{"formula": "C13H14ClN", "sg": "P21", "xc": "r2SCAN+rVV10 shifted to the HSE06 gap", "absorption threshold for vertical transitions at α = 1 μm⁻¹ [eV]": 3.60, "calculated E_onset − Eg [eV]": 0.00, "absorption threshold for vertical transitions at α = 10 μm⁻¹ [eV]": 3.84, "α_dir(589 nm) [per μm]": 0.00, "ideal PCE at 0.5 μm absorber thickness (direct transitions only) [%]": 0.9}
{"formula": "Cs₂US₂Cl₄", "sg": "No. 12", "xc": "r2SCAN+rVV10 shifted to the HSE06 gap", "absorption threshold for vertical transitions at α = 1 μm⁻¹ [eV]": 3.03, "calculated E_onset − Eg [eV]": 0.20, "absorption threshold for vertical transitions at α = 10 μm⁻¹ [eV]": 3.12, "α_dir(589 nm) [per μm]": 0.00, "ideal PCE at 0.5 μm absorber thickness (direct transitions only) [%]": 4.6}
{"formula": "CsMoO₂Cl₃", "sg": "No. 74", "xc": "r2SCAN+rVV10 shifted to the HSE06 gap", "absorption threshold for vertical transitions at α = 1 μm⁻¹ [eV]": 3.46, "calculated E_onset − Eg [eV]": 0.59, "absorption threshold for vertical transitions at α = 10 μm⁻¹ [eV]": 3.55, "α_dir(589 nm) [per μm]": 0.00, "ideal PCE at 0.5 μm absorber thickness (direct transitions only) [%]": 1.5}
{"formula": "Ca₃ZnAl₄O₁₀", "sg": "No. 29", "xc": "r2SCAN shifted to the HSE06 gap", "absorption threshold for vertical transitions at α = 1 μm⁻¹ [eV]": 5.54, "calculated E_onset − Eg [eV]": 0.16, "absorption threshold for vertical transitions at α = 10 μm⁻¹ [eV]": 6.83, "α_dir(589 nm) [per μm]": 0.00, "ideal PCE at 0.5 μm absorber thickness (direct transitions only) [%]": 0.0}
{"formula": "LiTi(CO₃)(PO₄)", "sg": "No. 4", "xc": "r2SCAN shifted to the HSE06 gap", "absorption threshold for vertical transitions at α = 1 μm⁻¹ [eV]": 4.82, "calculated E_onset − Eg [eV]": 0.10, "absorption threshold for vertical transitions at α = 10 μm⁻¹ [eV]": 4.98, "α_dir(589 nm) [per μm]": 0.00, "ideal PCE at 0.5 μm absorber thickness (direct transitions only) [%]": 0.0}
{"formula": "C₂₆H₃₆NiO₄P₂", "sg": "No. 2", "xc": "r2SCAN+rVV10 shifted to the HSE06 gap", "absorption threshold for vertical transitions at α = 1 μm⁻¹ [eV]": 3.74, "calculated E_onset − Eg [eV]": 0.46, "absorption threshold for vertical transitions at α = 10 μm⁻¹ [eV]": 3.80, "α_dir(589 nm) [per μm]": 0.00, "ideal PCE at 0.5 μm absorber thickness (direct transitions only) [%]": 0.7}
{"formula": "Cs2PaIBr5", "sg": "I4mm", "xc": "r2SCAN+rVV10 shifted to the HSE06 gap", "absorption threshold for vertical transitions at α = 1 μm⁻¹ [eV]": 4.42, "calculated E_onset − Eg [eV]": 1.08, "absorption threshold for vertical transitions at α = 10 μm⁻¹ [eV]": 5.76, "α_dir(589 nm) [per μm]": 0.00, "ideal PCE at 0.5 μm absorber thickness (direct transitions only) [%]": 0.0}
{"formula": "LiPbPO₄", "sg": "No. 33", "xc": "r2SCAN shifted to the HSE06 gap with spin–orbit coupling", "absorption threshold for vertical transitions at α = 1 μm⁻¹ [eV]": 4.88, "calculated E_onset − Eg [eV]": 0.43, "absorption threshold for vertical transitions at α = 10 μm⁻¹ [eV]": 5.14, "α_dir(589 nm) [per μm]": 0.00, "ideal PCE at 0.5 μm absorber thickness (direct transitions only) [%]": 0.0}
{"formula": "Ac2NBr3", "sg": "Ibam", "xc": "r2SCAN+rVV10 shifted to the HSE06 gap", "absorption threshold for vertical transitions at α = 1 μm⁻¹ [eV]": 4.52, "calculated E_onset − Eg [eV]": 0.30, "absorption threshold for vertical transitions at α = 10 μm⁻¹ [eV]": 4.88, "α_dir(589 nm) [per μm]": 0.00, "ideal PCE at 0.5 μm absorber thickness (direct transitions only) [%]": 0.0}
{"formula": "Cs₃ZnI₅", "sg": "No. 62", "xc": "r2SCAN+rVV10 shifted to the HSE06 gap", "absorption threshold for vertical transitions at α = 1 μm⁻¹ [eV]": 4.39, "calculated E_onset − Eg [eV]": 0.12, "absorption threshold for vertical transitions at α = 10 μm⁻¹ [eV]": 4.86, "α_dir(589 nm) [per μm]": 0.00, "ideal PCE at 0.5 μm absorber thickness (direct transitions only) [%]": 0.0}
{"formula": "KTbSiS4", "sg": "P21", "xc": "r2SCAN+rVV10 shifted to the HSE06 gap", "remark": "4f levels left out", "absorption threshold for vertical transitions at α = 1 μm⁻¹ [eV]": 4.06, "calculated E_onset − Eg [eV]": 0.28, "absorption threshold for vertical transitions at α = 10 μm⁻¹ [eV]": 4.50, "α_dir(589 nm) [per μm]": 0.00, "ideal PCE at 0.5 μm absorber thickness (direct transitions only) [%]": 0.1}
{"formula": "Ba₃OS₂", "sg": "No. 164", "xc": "r2SCAN+rVV10 shifted to the HSE06 gap", "absorption threshold for vertical transitions at α = 1 μm⁻¹ [eV]": 3.20, "calculated E_onset − Eg [eV]": 0.13, "absorption threshold for vertical transitions at α = 10 μm⁻¹ [eV]": 3.58, "α_dir(589 nm) [per μm]": 0.00, "ideal PCE at 0.5 μm absorber thickness (direct transitions only) [%]": 2.7}
{"formula": "CuHg(SeO3)2", "sg": "P21/c", "xc": "r2SCAN shifted to the HSE06 gap", "absorption threshold for vertical transitions at α = 1 μm⁻¹ [eV]": 3.92, "calculated E_onset − Eg [eV]": 0.06, "absorption threshold for vertical transitions at α = 10 μm⁻¹ [eV]": 4.18, "α_dir(589 nm) [per μm]": 0.00, "ideal PCE at 0.5 μm absorber thickness (direct transitions only) [%]": 0.1}
{"formula": "NaTlCuBr₃", "sg": "No. 11", "xc": "r2SCAN+rVV10 shifted to the HSE06 gap", "absorption threshold for vertical transitions at α = 1 μm⁻¹ [eV]": 3.56, "calculated E_onset − Eg [eV]": 0.09, "absorption threshold for vertical transitions at α = 10 μm⁻¹ [eV]": 4.53, "α_dir(589 nm) [per μm]": 0.00, "ideal PCE at 0.5 μm absorber thickness (direct transitions only) [%]": 1.0}
{"formula": "Ca₂ZrTiO₆", "sg": "No. 14", "xc": "r2SCAN shifted to the HSE06 gap", "absorption threshold for vertical transitions at α = 1 μm⁻¹ [eV]": 4.66, "calculated E_onset − Eg [eV]": 0.08, "absorption threshold for vertical transitions at α = 10 μm⁻¹ [eV]": 4.85, "α_dir(589 nm) [per μm]": 0.00, "ideal PCE at 0.5 μm absorber thickness (direct transitions only) [%]": 0.0}
{"formula": "La₂Bi₄O₉", "sg": "No. 165", "xc": "r2SCAN shifted to the HSE06 gap", "absorption threshold for vertical transitions at α = 1 μm⁻¹ [eV]": 3.80, "calculated E_onset − Eg [eV]": 0.76, "absorption threshold for vertical transitions at α = 10 μm⁻¹ [eV]": 4.19, "α_dir(589 nm) [per μm]": 0.00, "ideal PCE at 0.5 μm absorber thickness (direct transitions only) [%]": 0.4}
{"formula": "SrMgB₂O₅", "sg": "No. 14", "xc": "r2SCAN shifted to the HSE06 gap", "absorption threshold for vertical transitions at α = 1 μm⁻¹ [eV]": 7.04, "calculated E_onset − Eg [eV]": 0.42, "absorption threshold for vertical transitions at α = 10 μm⁻¹ [eV]": 8.21, "α_dir(589 nm) [per μm]": 0.00, "ideal PCE at 0.5 μm absorber thickness (direct transitions only) [%]": 0.0}
{"formula": "SrTa₄O₁₁", "sg": "No. 182", "xc": "r2SCAN shifted to the HSE06 gap", "absorption threshold for vertical transitions at α = 1 μm⁻¹ [eV]": 5.22, "calculated E_onset − Eg [eV]": 0.12, "absorption threshold for vertical transitions at α = 10 μm⁻¹ [eV]": 5.35, "α_dir(589 nm) [per μm]": 0.00, "ideal PCE at 0.5 μm absorber thickness (direct transitions only) [%]": 0.0}
{"formula": "LaVO₂(IO₃)₄·H₂O", "sg": "No. 4", "xc": "r2SCAN shifted to the HSE06 gap", "absorption threshold for vertical transitions at α = 1 μm⁻¹ [eV]": 4.45, "calculated E_onset − Eg [eV]": 0.05, "absorption threshold for vertical transitions at α = 10 μm⁻¹ [eV]": 4.82, "α_dir(589 nm) [per μm]": 0.00, "ideal PCE at 0.5 μm absorber thickness (direct transitions only) [%]": 0.0}
{"formula": "CrSO₄", "sg": "No. 63", "xc": "r2SCAN+U shifted to the HSE06 gap", "absorption threshold for vertical transitions at α = 1 μm⁻¹ [eV]": 3.15, "calculated E_onset − Eg [eV]": 0.21, "absorption threshold for vertical transitions at α = 10 μm⁻¹ [eV]": 4.02, "α_dir(589 nm) [per μm]": 0.00, "ideal PCE at 0.5 μm absorber thickness (direct transitions only) [%]": 3.3}
{"formula": "LiBH₄·H₂O", "sg": "No. 14", "xc": "r2SCAN+rVV10 shifted to the HSE06 gap", "absorption threshold for vertical transitions at α = 1 μm⁻¹ [eV]": 8.10, "calculated E_onset − Eg [eV]": 0.14, "absorption threshold for vertical transitions at α = 10 μm⁻¹ [eV]": 8.57, "α_dir(589 nm) [per μm]": 0.00, "ideal PCE at 0.5 μm absorber thickness (direct transitions only) [%]": 0.0}
{"formula": "NaAcOBr2", "sg": "P4/nmm", "xc": "r2SCAN+rVV10 shifted to the HSE06 gap", "absorption threshold for vertical transitions at α = 1 μm⁻¹ [eV]": 5.74, "calculated E_onset − Eg [eV]": 0.22, "absorption threshold for vertical transitions at α = 10 μm⁻¹ [eV]": 6.54, "α_dir(589 nm) [per μm]": 0.00, "ideal PCE at 0.5 μm absorber thickness (direct transitions only) [%]": 0.0}
{"formula": "BiAl₂S₄", "sg": "No. 126", "xc": "r2SCAN shifted to the HSE06 gap", "absorption threshold for vertical transitions at α = 1 μm⁻¹ [eV]": 3.50, "calculated E_onset − Eg [eV]": 0.12, "absorption threshold for vertical transitions at α = 10 μm⁻¹ [eV]": 3.60, "α_dir(589 nm) [per μm]": 0.00, "ideal PCE at 0.5 μm absorber thickness (direct transitions only) [%]": 1.2}
{"formula": "C₁₆H₁₄Cl₂N₂", "sg": "No. 2", "xc": "r2SCAN+rVV10 shifted to the HSE06 gap", "absorption threshold for vertical transitions at α = 1 μm⁻¹ [eV]": 4.16, "calculated E_onset − Eg [eV]": 0.06, "absorption threshold for vertical transitions at α = 10 μm⁻¹ [eV]": 4.46, "α_dir(589 nm) [per μm]": 0.00, "ideal PCE at 0.5 μm absorber thickness (direct transitions only) [%]": 0.0}
{"formula": "K6I5Br", "sg": "C2/m", "xc": "r2SCAN+rVV10 shifted to the HSE06 gap", "absorption threshold for vertical transitions at α = 1 μm⁻¹ [eV]": 5.04, "calculated E_onset − Eg [eV]": 0.02, "absorption threshold for vertical transitions at α = 10 μm⁻¹ [eV]": 5.97, "α_dir(589 nm) [per μm]": 0.00, "ideal PCE at 0.5 μm absorber thickness (direct transitions only) [%]": 0.0}
{"formula": "KPaUO₆", "sg": "No. 74", "xc": "r2SCAN shifted to the HSE06 gap", "absorption threshold for vertical transitions at α = 1 μm⁻¹ [eV]": 4.43, "calculated E_onset − Eg [eV]": 0.64, "absorption threshold for vertical transitions at α = 10 μm⁻¹ [eV]": 4.54, "α_dir(589 nm) [per μm]": 0.00, "ideal PCE at 0.5 μm absorber thickness (direct transitions only) [%]": 0.0}
{"formula": "SbOF₃", "sg": "No. 19", "xc": "r2SCAN shifted to the HSE06 gap", "absorption threshold for vertical transitions at α = 1 μm⁻¹ [eV]": 4.52, "calculated E_onset − Eg [eV]": 0.36, "absorption threshold for vertical transitions at α = 10 μm⁻¹ [eV]": 5.40, "α_dir(589 nm) [per μm]": 0.00, "ideal PCE at 0.5 μm absorber thickness (direct transitions only) [%]": 0.0}
{"formula": "AcH₃F₆", "sg": "No. 160", "xc": "r2SCAN shifted to the HSE06 gap", "absorption threshold for vertical transitions at α = 1 μm⁻¹ [eV]": 9.81, "calculated E_onset − Eg [eV]": 0.33, "absorption threshold for vertical transitions at α = 10 μm⁻¹ [eV]": 10.74, "α_dir(589 nm) [per μm]": 0.00, "ideal PCE at 0.5 μm absorber thickness (direct transitions only) [%]": 0.0}
{"formula": "K₃TiO₃(NH₂)", "sg": "No. 2", "xc": "r2SCAN shifted to the HSE06 gap", "absorption threshold for vertical transitions at α = 1 μm⁻¹ [eV]": 5.91, "calculated E_onset − Eg [eV]": 0.61, "absorption threshold for vertical transitions at α = 10 μm⁻¹ [eV]": 6.12, "α_dir(589 nm) [per μm]": 0.00, "ideal PCE at 0.5 μm absorber thickness (direct transitions only) [%]": 0.0}
{"formula": "Mn3FeO8", "sg": "R-3m", "xc": "r2SCAN+U+rVV10 shifted to the HSE06 gap", "absorption threshold for vertical transitions at α = 1 μm⁻¹ [eV]": 3.11, "calculated E_onset − Eg [eV]": 0.28, "absorption threshold for vertical transitions at α = 10 μm⁻¹ [eV]": 3.61, "α_dir(589 nm) [per μm]": 0.00, "ideal PCE at 0.5 μm absorber thickness (direct transitions only) [%]": 3.0}
{"formula": "Dy(H₂PO₂)₃", "sg": "No. 12", "xc": "r2SCAN+rVV10 shifted to the HSE06 gap", "remark": "4f levels left out", "absorption threshold for vertical transitions at α = 1 μm⁻¹ [eV]": 7.13, "calculated E_onset − Eg [eV]": 0.40, "absorption threshold for vertical transitions at α = 10 μm⁻¹ [eV]": 7.66, "α_dir(589 nm) [per μm]": 0.00, "ideal PCE at 0.5 μm absorber thickness (direct transitions only) [%]": 0.0}
{"formula": "CsAl(SO₄)₂", "sg": "No. 164", "xc": "r2SCAN shifted to the HSE06 gap", "absorption threshold for vertical transitions at α = 1 μm⁻¹ [eV]": 9.00, "calculated E_onset − Eg [eV]": 1.44, "absorption threshold for vertical transitions at α = 10 μm⁻¹ [eV]": 9.66, "α_dir(589 nm) [per μm]": 0.00, "ideal PCE at 0.5 μm absorber thickness (direct transitions only) [%]": 0.0}